Computed values

Crystal, Case, Method, Remark, Result
an In vacancy with added 3 H near the interface of amorphous Al2O3 on amorphous In3GaZn2O8, 2.3 Å into the amorphous In3GaZn2O8 from interface 1, HISS, one site in one model; the glass itself may hold the carrier; the same calculation in HSE06 missed its lab check, defect level (+4/+3) above E_V of a-In3GaZn2O8 0.85 eV
oxygen vacancy (V_O) close to the interface between amorphous HfO2 and amorphous In3GaZn2O8, "site with 1 Ga, 1 In and 1 Zn neighbors in amorphous In3GaZn2O8, 5.5 Å away from interface 2", HSE06, one site in one model; one charge is only metastable; the glass itself may hold the carrier; a nearby site is lower; a lower state of another sort isn't counted; not converged with the cell's size; a lower structure may be missing; this method missed its lab check, "defect level (+2/+1) above E_V of a-In3GaZn2O8 2.80 eV; thermodynamic transition level (+2/+1), energy below the conduction band minimum of amorphous In3GaZn2O8 -0.54 eV; defect level (+2/+1) above E_V of a-HfO2 2.99 eV; thermodynamic transition level (+2/+1), energy below the conduction band minimum of amorphous HfO2 2.57 eV; defect level (+2/0) above E_V of a-In3GaZn2O8 2.52 eV; thermodynamic transition level (+2/0), energy below the conduction band minimum of amorphous In3GaZn2O8 -0.25 eV"